Calculated properties

parallel bilayer of HfS2 on ZrS2 midway between AbC AbC and AbC BcA stacking, stacking order: bottom → top, anions: uppercase, in-plane lattices: strained to match by r2SCAN+rVV10 (remark: not checked against measurements) → total energy referenced to the AbC AbC stacking order 23.16 meV per unit cell, distance from the top atomic plane of the lower layer to the bottom atomic plane of the upper layer 3.163 Å, potential step (top vacuum minus bottom vacuum) 20.2 mV
a parallel bilayer of SnSe2 on ZrSe2 midway between AbC AbC and AbC BcA stacking, sites lettered from the bottom, anions in capitals, strained to a common lattice by r2SCAN+rVV10 (remark: not checked against measurements) → total energy referenced to the AbC AbC stacking order 22.99 meV per unit cell, distance from the top atomic plane of the lower layer to the bottom atomic plane of the upper layer 3.243 Å, potential step (top vacuum minus bottom vacuum) -1.3 mV